DFT results

* HfGeSi₄N₈ [I4̄]: MACE-MPA-0 (machine-learned potential) highest zone-center phonon frequency of the computed cell 885.4 1/cm
* ScNi₂Si₂ [I4/mmm]: DFT (PBE) density of states N(E) averaged over approximately E_F ± 0.2 eV 0.698 states/eV per atom
* Cs₂HgO₂ [I4/mmm], neutral Cs vacancy, -2% biaxial (001) strain, 25-atom supercell, elemental reference states: DFT-LDA (remark: doubtful: it includes the strain energy of another functional's geometry) defect formation energy 3.48 eV
* EuGe2-type CaSi2 [P-3m1], (11-20) surface, 11.6 Å film: DFT (PBEsol) density of states N(E) averaged over approximately E_F ± 0.2 eV 0.257 states/eV per atom
* AlScGaN₃ [I4mm]: PET-MAD-S 1.6 (machine-learned potential) mean atomic volume 9.7 Å³ per atom
* Sn₃Si₅ [P3m1], substitutional P on the Si site (site 5 of 5), x_P = 20%: revPBE density of states N(E) averaged over approximately E_F ± 0.4 eV 0.255 states/eV per atom
* antiperovskite Li₃OCl, substitutional F on the O site, substitution level 1/8: DFT (PBEsol) substitutional energy 1.88 eV
* InGaAl₂Se₆ [R3], neutral In self-interstitial, 30 atoms per supercell: DFT (PBEsol) (remark: doubtful) total spin magnetic moment of the cell 0.157 μ_B, maximum atom-resolved spin moment 0.014 μ_B